{"formula": "isolated As⁰–Pb⁰ atom pair", "case": "lowest electronic state found, unrestricted calculation", "xc": "scalar-relativistic MP2", "remark": "unlike r2SCAN's", "net number of unpaired electrons at 0.6 Å": 1}
{"formula": "diamond (carbon)", "case": "(Al_C–As_C) defect complex, ground-state structure at each charge state q", "xc": "HSE06", "remark": "the pair may not be bound", "CTL (+1/0) referenced to the valence band edge, cell volume changed hydrostatically by -1.5% [eV]": 1.187, "CTL (+1/0) referenced to the valence band edge, cell volume changed hydrostatically by +1.5% [eV]": 1.057, "(+1/0) transition level above the valence band maximum under -2% biaxial (001) in-plane strain, for the lowest-energy orientation [eV]": 1.145, "(+1/0) transition level above the valence band maximum under +2% biaxial (001) in-plane strain, for the lowest-energy orientation [eV]": 0.738, "CTL (+1/0) from the valence band edge at -1% strain, [110] uniaxial loading, most favourable orientation [eV]": 1.172, "CTL (+1/0) from the valence band edge at +1% strain, [110] uniaxial loading, most favourable orientation [eV]": 1.079}
{"formula": "SiO₂ on (110)-oriented Si", "case": "Si atom (bonded to 1 H at 1.65 Å and 4 Si at 2.34 to 2.53 Å; bonded to the added H; 4.5 Å into the Si from the interface) at interstitial H (charge -1; 4.5 Å into the Si from the interface) in a stack", "xc": "r2SCAN ΔSCF on HSE06 geometries", "remark": "atoms' shifts narrowly missed their lab check; one small model of the interface; the frozen core made Si's shifts 12% too large in test molecules", "XPS binding-energy shift of Si 2p from the same atom's defect-free value [eV]": -0.51}
{"formula": "clean (110) facet of W", "case": "reaction Mo(NMe2)4 → Mo(NMe2)3* + NMe2* (Mo(NMe2)4 = tetrakis(dimethylamido)molybdenum) at a full inhibitor layer of (dimethylamino)trimethylsilane (bound by SiMe3(NMe2) → SiC5H14N* + ½ H2; 2.0 per nm²), in-plane cell area 1.48 nm²", "xc": "r2SCAN+rVV10", "remark": "not checked against measurements; the inhibitors move aside, over an unknown barrier", "ΔETS (vs. separated reactants) [eV]": 1.75, "activation barrier from the adsorbed state [eV]": 2.34, "transition-state destabilization by the inhibitor (positive if raised), inhibited minus uninhibited surface at their respective best sites [eV]": 6.56}
{"formula": "the gas-phase reaction NiF2 → NiF + F", "xc": "r2SCAN-D4//PBE0-D3(BJ)", "remark": "the program warned about an electronic state", "BDE_298 [kJ/mol]": 515.5}
{"formula": "regular Si-Si bond with added F near the interface of Si4O5N2 on Si(001)", "case": "distance from interface 1 into the Si: 1.0 Å", "xc": "r2SCAN", "remark": "one site in one model; the defect moves or rebonds away from this site; the same calculation in HSE06 missed its lab check", "defect level (+1/0) above EV of silicon [eV]": 0.74}
{"formula": "ruthenium", "sg": "P6₃/mmc", "case": "interstitial bromine (Brᵢ) diffusion, fastest diffusion direction, in the (001) plane, p(HBr) = p(H₂) = 1 bar, assuming a dilute solution and no compound formation", "xc": "r2SCAN+rVV10 + harmonic transition-state theory on rescaled r2SCAN geometries and vibrations", "remark": "not checked against measurements; the small cell strains the interstitial, raising its energy; the small cell strains the saddle, raising its energy", "log₁₀ of the permeability Φ (atoms m⁻¹ s⁻¹) at 100 °C": -127.6, "log₁₀ of the permeability Φ (atoms m⁻¹ s⁻¹) at 400 °C": -63.3, "log₁₀ of the permeability Φ (atoms m⁻¹ s⁻¹) at 800 °C": -33.4}
{"formula": "the aqueous equilibrium [Cr(NH3)3(H2O)3]³⁺ + NH3 ⇌ [Cr(NH3)4(H2O)2]³⁺ + H2O", "xc": "r2SCAN-D4/SMD//B3LYP-D4 with 12 explicit outer waters", "remark": "the same calculation in ωB97M-V/SMD missed its lab check; the method's mean absolute error on like measurements is 1.9 log units", "log K for binding at 25 °C": 2.4}